## aqueous-phase deprotonation [Cr(NH2OH)(H2O)5]³⁺ → [Cr(NH2OH)(OH)(H2O)4]²⁺ + H⁺, ligand, in any protonation state: hydroxylamine
ωB97M-V/C-PCM//B3LYP-D4 with no outer waters and a literature proton hydration energy results
remark: the same calculation in ωB97M-V/SMD missed its lab check
pKa value at 25 °C: -11.1

## a Ga vacancy near the interface of SiO2 on GaN(1-100), 0.6 Å into the GaN from interface 2, at a site bonded to 3 N + 1 O
DFT (r2SCAN) results
remark: one site in one model; includes a wider rearrangement of the stack; the carrier is trapped on other atoms nearby; not converged with the cell's size; the same calculation in HSE06 missed its lab check
effective correlation energy U for defect charge q = +2: -0.38 eV
effective correlation energy U for defect charge q = +1: 1.76 eV
effective correlation energy U for defect charge q = 0: 0.92 eV

## NbSi2 (P6_222, #180), Ag diffusing by the vacancy mechanism, occupying the Si lattice site, associated with a missing Si atom
DFT (r2SCAN) results
net Bader charge of the Ag atom in the transition state: -0.51 e
transition-state silver magnetic moment: 0 μB
defect relaxation volume in the saddle-point configuration: 7.3 Å3
d_min(Ag-Si) at the TS: 2.58 angstrom
d_min(Ag-Nb) at the TS: 2.72 angstrom

## the reaction Co(CO)3(NO)* → Co(CO)3* + NO* on Co/Si-terminated CoSi(100) precovered with 13.7 Si per nm², 1.17 nm² cell
RPBE//rev-vdW-DF2 results
remark: the surface itself rearranges
apparent activation barrier, referenced to the gas-phase reactant: -0.12 eV

## Si3N4 on the polar faces of GaN, N dangling bond (backed by two Si) (charge 0; spin moment 1 μB; 3.3 Å into the amorphous Si3N4 from the interface at the Ga face (0001) of GaN; nearest its centre are N at 0.0 Å, Si at 1.7 Å and Si at 1.7 Å) in a stack
PBEsol on HSE06 geometries results
remark: atoms' shifts narrowly missed their lab check; one small model of the interface
initial-state shift in the 1s binding energy of one nitrogen atom caused by the defect centered 0.0 Å away: 0.31 eV
initial-state Si 2p BE shift due to the defect for the atom with the lower of 2 distinct values 1.7 Å from its center: -0.18 eV
initial-state Si 2p core-electron binding energy shift (ΔCEBE) induced by the defect on one atom lying 1.7 Å from its centre, the higher in value of 2 classes at that radius: -0.10 eV
initial-state shift in the 1s binding energy of one nitrogen atom caused by the defect centered 2.5 Å away: 0.15 eV
initial-state N 1s BE shift due to the defect for the atom with the lower of 2 distinct values 2.6 Å from its center: -0.01 eV
initial-state N 1s core-electron binding energy shift (ΔCEBE) induced by the defect on one atom lying 2.6 Å from its centre, the higher in value of 2 classes at that radius: 0.13 eV

## F-covered AlN(0001) (3 F per 4 topmost Al), surface Al atom (bonded to 3 N, and to O of the adsorbate; 1.9 Å below the adsorbate-free surface's top heavy atom; one of 2 alike) beside intact adsorbed acetic acid, coverage = 1.00/nm2
PBEsol ΔSCF on r2SCAN+rVV10 geometries results
remark: its lab check passed, but had no case like this; the slab has an unscreened polarization field; the slab's own field lowers the top's lines by roughly 0.55 eV against the substrate's; its calibration, in a metal, may not carry over; a bond of the surface opens
Al 2p3/2 binding energy (referenced to the vacuum level of the adsorbate-free surface, calibrated to one measured line): 80.28 eV

## sapphire (Al2O3), substitutional La on the Al site adjacent to an O interstitial (La_Al–O_i), charge -1, spin 1/2, about C1 symmetry, nucleus: Al with 6 O at 1.80 to 2.05 Å, 2.41 Å from the atom with the most spin
r2SCAN on HSE06 geometries results
remark: this charge is never the stable one; the isotropic part lacks core polarization
isotropic component of the aluminum-27 hyperfine interaction: -13.0 MHz
²⁷Al anisotropic hyperfine constant b (A∥ = a + 2b): 0.92 MHz

## hydroxylated SnO2(110) surface of rutile carrying 4.7 terminal plus 4.7 bridging OH per nm², O atom (in CHO2; bonded to C, and to Sn of the surface) of the adsorbed product of the step OH* + HCOOH → O2CH* + H2O, coverage = 0.78/nm2
r2SCAN on r2SCAN+rVV10 geometries results
remark: the product may have lower forms
O Bader charge (ground state): -1.25 e
Bader atomic charge q(O) in the core-hole final state, hole charge counted: -0.73 e
gain in QTAIM electron population of the adsorbate due to the core hole (exaggerates the charge transfer): 0.23

## Si2CN4 (Aea2, #41), substitutional Be on the Si site (Be_Si)
DD-RSH-CAM results
closest beryllium–nitrogen distance, charge state +3: 1.51 angstrom
Be displacement from the ideal lattice site, charge state +3: 0.78 angstrom
closest beryllium–nitrogen distance, charge state +2: 1.53 angstrom
Be displacement from the ideal lattice site, charge state +2: 0.78 angstrom
closest beryllium–nitrogen distance, charge state +1: 1.64 angstrom
Be displacement from the ideal lattice site, charge state +1: 0.08 angstrom

## F on O's site in amorphous In-Ga-Zn oxide (In:Ga:Zn = 4:2:3), at an O site originally bonded to Ga at 1.89 Å, Ga at 1.92 Å, In at 2.29 Å, In at 2.30 Å
DD-PBE0 results
remark: a learned potential made the glass; not checked against measurements; one site in one model
Fermi level, counted upwards from the conduction band minimum, at which the ion takes two electrons and parts into a neutral O vacancy and a distant ion (charge +1): 0.59 eV

## bare hexagonal La2O3(0001), etch step CH3F(g) → CH3 (on 1 O) + F (on 3 La), with the surface's La-O formed (CH3F breaking its C-F bond), 1.20 nm² cell
r2SCAN+rVV10 results
scissile F–C bond length in the transition structure: 1.95 angstrom
TS imaginary frequency (lower bound): 544 cm^-1

## ZnSe (F-43m, #216), under uniaxial tension along [110], all other stress components relaxed
DFT (PBEsol) results
remark: not checked against measurements
ε_eng at peak tensile stress: 25 %

## zinc blende BP (F-43m, #216), Cl interstitial (Cl_i), defect charge of +1
hybrid DFT (HSE06) results
remark: from a small supercell, whose images affect the defect strongly
interatomic distance r_Cl–P (2nd nearest P): 2.35 angstrom
bond-stretching force constant between chlorine and its 2nd closest phosphorus atom: 7.5 eV/Å²

## β-Ga2O3 (C2/m, #12), substitutional Ca on the Ga site adjacent to substitutional Cl on the O site (Ca_Ga–Cl_O), charge +2, spin 1, on the Ga site with 4 O at a mean 1.84 Å and the O site with 3 Ga at a mean 1.91 Å, about C1 symmetry, nucleus: Ca with 6 O at 2.11 to 2.58 Å and 1 Cl at 2.60 Å, part of the defect, 2.18 Å from the atom with the most spin
DD-PBE0 on HSE06 geometries results
CQ(⁴³Ca): -3.71 MHz
Voronoi atomic spin population ρ: 0.010 electrons

## amorphous phase of In-Ga-Zn-O with 1:2:1 cation stoichiometry, O atom (bonded to 1 In and 2 Ga; 3.23 Å from the defect) at an O vacancy (charge 0; the missing O was bonded to 1 In, 1 Ga and 1 Zn; nearest metals Ga at 1.7 Å, Zn at 1.7 Å, In at 2.9 Å, Ga at 3.1 Å and Ga at 3.2 Å)
DFT (r2SCAN) results
remark: such values missed their lab check; a learned potential made the glass; includes a lasting rearrangement of the glass
nuclear quadrupole coupling constant C_Q of ¹⁷O: 6.68 MHz
electric field gradient asymmetry parameter: 0.15

## gaseous Cu(nacnac)(NCMe), name: (acetonitrile)(N,N'-dimethyl-2,4-pentanediiminato)copper
r2SCAN-D4//ωB97X-D3(BJ) results
remark: not checked against measurements
vertical ionization energy: 6.41 eV
adiabatic ionisation energy to the rearranged cation: 6.08 eV